We ran PBE0-D3(BJ) on gaseous Fe(iPr-fmd)2 (iPr-fmd: N,N'-diisopropylformamidinato) and found that its energy of the triplet relative to the quintet is 48.2 kJ/mol. We ran r2SCAN-D4//PBE0-D3(BJ) on gaseous Fe(guan)2 (guan: N,N'-diisopropyl-2-dimethylamidoguanidinato) and found that its energy of the triplet relative to the quintet is 21.7 kJ/mol. We ran ωB97M(2)//PBE0-D3(BJ) on gaseous Fe(mmp)2 (mmp: 1-methoxy-2-methyl-2-propoxo) and found that its energy of the triplet relative to the quintet is 10.3 kJ/mol. When gaseous Fe(hfac)2 (hfac: hexafluoroacetylacetonato) is calculated with r2SCAN-D4//PBE0-D3(BJ), the energy of the triplet relative to the quintet is 47.2 kJ/mol.